formula	space group	theory	result
C2H9ClFeN3O3S	P-1, no. 2	r2SCAN+rVV10	2p orbital population per N atom (occupied states) 3.2; occupied N 2p band centre relative to the VBM -7.07 eV; 1s orbital population per H atom (occupied states) 0.5; occupied H 1s band centre relative to the VBM -6.67 eV; 3p orbital population per S atom (occupied states) 4.1; occupied S 3p band centre relative to the VBM -3.36 eV
LaPd2B2C	I4/mmm	r2SCAN meta-GGA	5d orbital population per La atom (occupied states) 1.8; E_F-referenced center of mass of the occupied La 5d partial DOS -3.38 eV; 4f orbital population per La atom (occupied states) 0.2; E_F-referenced center of mass of the occupied La 4f partial DOS -2.57 eV; 4d orbital population per Pd atom (occupied states) 9.1; E_F-referenced center of mass of the occupied Pd 4d partial DOS -3.99 eV
PuCuKS3	Cmcm, no. 63	r2SCAN meta-GGA	3p orbital population per K atom (occupied states) 6.0; occupied K 3p band centre relative to the VBM -13.77 eV; 3d orbital population per Cu atom (occupied states) 9.6; occupied Cu 3d band centre relative to the VBM -2.20 eV; 6d orbital population per Pu atom (occupied states) 2.5; 5f orbital population per Pu atom (occupied states) 5.1
C22H26Br2CuN2O4	P-1, no. 2	r2SCAN+rVV10	2p orbital population per N atom (occupied states) 3.3; occupied N 2p band centre relative to the VBM -6.15 eV; 1s orbital population per H atom (occupied states) 0.6; occupied H 1s band centre relative to the VBM -5.37 eV; 3d orbital population per Cu atom (occupied states) 9.3; occupied Cu 3d band centre relative to the VBM -2.74 eV
Zn4K3CsCl12	R32, no. 155	r2SCAN+rVV10	5p orbital population per Cs atom (occupied states) 6.0; occupied Cs 5p band centre relative to the VBM -5.72 eV; 3p orbital population per K atom (occupied states) 6.0; occupied K 3p band centre relative to the VBM -10.70 eV; 3d orbital population per Zn atom (occupied states) 10; occupied Zn 3d band centre relative to the VBM -4.71 eV
SnIr2LaAs	P4/nmm, no. 129	r2SCAN meta-GGA	5s orbital population per Sn atom (occupied states) 1.3; E_F-referenced center of mass of the occupied Sn 5s partial DOS -8.16 eV; 5p orbital population per Sn atom (occupied states) 2.7; E_F-referenced center of mass of the occupied Sn 5p partial DOS -3.46 eV; 4s orbital population per As atom (occupied states) 1.5; E_F-referenced center of mass of the occupied As 4s partial DOS -12.01 eV
La2CN3Br	Cmmm, no. 65	r2SCAN meta-GGA	2p orbital population per N atom (occupied states) 3.8; occupied N 2p band centre relative to the VBM -3.00 eV; 4p orbital population per Br atom (occupied states) 5.4; occupied Br 4p band centre relative to the VBM -3.39 eV
TiAs2	I4/mcm, no. 140	r2SCAN meta-GGA	3d orbital population per Ti atom (occupied states) 2.9; E_F-referenced center of mass of the occupied Ti 3d partial DOS -2.14 eV; 4s orbital population per As atom (occupied states) 1.7; E_F-referenced center of mass of the occupied As 4s partial DOS -11.07 eV; 4p orbital population per As atom (occupied states) 3.6; E_F-referenced center of mass of the occupied As 4p partial DOS -3.34 eV